DFT results

Within r2SCAN meta-GGA, SrRuIrO6 (space group P312, trigonal) (remark: doubtful) is found to have a calculated VBM–CBM gap of 0.25 eV.

Within DFT (PBEsol), a neutral missing tantalum atom (Va_{Ta}) (next to 4 Ta and 12 V) in Ta3V8Au (space group P3m1, trigonal) (calculated in a cell of 36 atoms) is found to have an electronic DOS in a window of about ±0.4 eV centered on the Fermi energy of 1.154 states/eV per atom.

A carbon atom occupying a gallium lattice site (C_{Ga}) in beta-GaTe (1 of 16 replaced) was studied in HSE06+D3(BJ), where its electronic DOS in a window of about ±0.4 eV centered on the Fermi energy equals 0.073 states/eV per atom.

A ruthenium atom occupying a lead lattice site (Ru_{Pb}) in pyrite-type PbO2 (1 of 8 replaced) was studied in AM05 (remark: doubtful: the moment doesn't fit the electron count, so bands are partly filled on this k-mesh), where its net spin magnetization integrated over the cell equals 2.47 μB and its highest spin magnetic moment among all atomic sites equals 1.519 μB.